Compound & Space group & Case & Theory & Remark & Energy of formation [eV] \\
\hline
ZnSe & R3m, rhombohedral & neutral selenium vacancy (site 4 of 4), 32-atom supercell, Se-rich conditions & DFT (LDA) & doubtful: it includes the strain energy of another functional's geometry & 3.92 \\
MgYSn2 & I-42m, tetragonal & neutral magnesium-on-yttrium antisite defect (12-fold site), relative to the pure elements, supercell of 32 atoms & r2SCAN+rVV10 & - & 2.47 \\
Fe2SnBiO6 & R3, rhombohedral & neutral bismuth-on-tin antisite defect, relative to the pure elements, supercell of 40 atoms & DFT (PBEsol) & not the ground state & 0.89 \\
SnGe11 & C222, orthorhombic & neutral germanium vacancy (site 1 of 5), 24-atom supercell, Sn-rich conditions & PET-OMAD-S (machine-learned potential) & - & 2.22 \\
Al5PSb4 & I-4, tetragonal & neutral aluminum vacancy (next to 4 Sb), relative to the pure elements, supercell of 40 atoms & r2SCAN+D3(BJ)-ATM & doubtful & 3.10 \\
Y8GaAl2 & P-1 & neutral Y interstitial, 33-atom cell, from the pure elements & DFT (r2SCAN) & - & 1.70 \\
LiBrF4 & I-4 & neutral F vacancy, 48-atom cell, from the pure elements & DFT (PBEsol) & - & 2.58 \\
K3Au3As2 & R-3m, rhombohedral & neutral gold-on-arsenic antisite defect, relative to the pure elements, supercell of 32 atoms & SevenNet-l3i5 (machine-learned potential) & - & 1.13 \\
Cs3H2F & P-3m1, trigonal & neutral cesium vacancy (next to 3 F and 3 H), relative to the pure elements, supercell of 24 atoms & DFT (r2SCAN) & - & 3.19 \\
Sr8ZnBi5 & I-4, tetragonal & neutral strontium self-interstitial, relative to the pure elements, supercell of 28 atoms & hybrid DFT (HSE06) & doubtful: it includes the strain energy of another functional's geometry & 1.36 \\
Ba2GaAsP & Pmmn, orthorhombic & neutral arsenic self-interstitial, relative to the pure elements, supercell of 30 atoms & DFT (LDA) & doubtful: it includes the strain energy of another functional's geometry & -0.06 \\
Li3SbNi2O6 & C2/m & neutral Ni vacancy, 36-atom cell, from the pure elements & DFT (r2SCAN) & - & 2.85 \\
Sr2Ag4ZnSn3 & P-4m2, tetragonal & neutral silver vacancy (site 3 of 3), relative to the pure elements, supercell of 30 atoms & DFT (r2SCAN) & - & 0.39 \\
Ta2Fe3Co & R-3m, rhombohedral & neutral tantalum-on-iron antisite defect, relative to the pure elements, supercell of 24 atoms & hybrid DFT (HSE06) & doubtful: it includes the strain energy of another functional's geometry & 0.36 \\
HfCoGe & P4/nmm & neutral Co vacancy, 24-atom cell, from the pure elements & TPSS & doubtful: it includes the strain energy of another functional's geometry & 1.52 \\
ScTiP & P4/nmm, tetragonal & neutral nitrogen in an interstitial position, relative to the pure elements, supercell of 48 atoms & MACE-MPA-0 (machine-learned potential) & - & -1.39 \\
Cd5HgTe6 & P1 & neutral Hg-on-Te antisite (site 1 of 6), 24-atom cell, from the pure elements & hybrid DFT (HSE06) & - & 3.01 \\
FePt3Ni2 & Cmmm, orthorhombic & neutral nickel-on-platinum antisite defect (next to 2 Fe, 6 Ni and 4 Pt), relative to the pure elements, supercell of 36 atoms & r2SCAN+rVV10 & doubtful: it includes the strain energy of another functional's geometry & 0.46 \\
SrY2Sn9 & P4/mmm, tetragonal & neutral tin vacancy (site 3 of 4), relative to the pure elements, supercell of 24 atoms & BEEF-vdW & doubtful: it includes the strain energy of another functional's geometry & 0.62 \\
LaHfCo10 & Pmmm & neutral Co vacancy (site 2 of 5), 24-atom cell, from the pure elements & r2SCAN+rVV10 & doubtful: it includes the strain energy of another functional's geometry & 1.34 \\
Sr2NiCuAs2 & P-6m2 & neutral C interstitial, 24-atom cell, from the pure elements & DFT (LDA) & doubtful: it includes the strain energy of another functional's geometry & 2.31 \\
Ga3Al3P4As2 & Pm, monoclinic & neutral aluminum self-interstitial, relative to the pure elements, supercell of 24 atoms & MACE-MPA-0+D3(BJ) (machine-learned potential) & - & 2.20 \\
MgCd2HgS4 & Pm, monoclinic & neutral magnesium vacancy, relative to the pure elements, supercell of 32 atoms & PET-OMAD-S (machine-learned potential) & - & 5.44 \\
Mg3Cd3Zn2S8 & P-4, tetragonal & neutral zinc vacancy (site 1 of 2), relative to the pure elements, supercell of 32 atoms & mBEEF & doubtful: it includes the strain energy of another functional's geometry & 4.75 \\
Sr2GaAl7 & P-4m2, tetragonal & neutral aluminum vacancy (site 4 of 5), relative to the pure elements, supercell of 40 atoms & r2SCAN+SOC & doubtful & 1.18 \\
Hg3Zn3S4Se2 & Pmm2, orthorhombic & neutral hydrogen in an interstitial position, relative to the pure elements, supercell of 24 atoms & DFT (r2SCAN) & - & 1.47 \\
Au7Bi & Fm-3m, cubic & neutral hydrogen in an interstitial position, 32-atom supercell, Au-rich conditions & vdW-DF2 & doubtful: it includes the strain energy of another functional's geometry & 1.41 \\
LaRh2P2 & I4/mmm, tetragonal & neutral rhodium vacancy (5-fold site), relative to the pure elements, supercell of 30 atoms & MACE-MPA-0 (machine-learned potential) & - & 1.80 \\
Mg3GeSi4N8 & C2, monoclinic & neutral silicon vacancy (site 1 of 3), relative to the pure elements, supercell of 32 atoms & r2SCAN+rVV10 & doubtful: it includes the strain energy of another functional's geometry & 4.89 \\
Ti2Cu3Al & P63/mmc, hexagonal & neutral aluminum vacancy, relative to the pure elements, supercell of 36 atoms & r2SCAN+D3(BJ)-ATM & - & 3.10 \\
CsH5P2O8 & P-1, triclinic & neutral oxygen vacancy (site 8 of 8), relative to the pure elements, supercell of 32 atoms & DFT (r2SCAN) & - & 3.22 \\
Au7Ag2In2 & C2/m, monoclinic & neutral silver-on-gold antisite defect (10-fold site), relative to the pure elements, supercell of 33 atoms & DFT (PBEsol) & - & 0.21 \\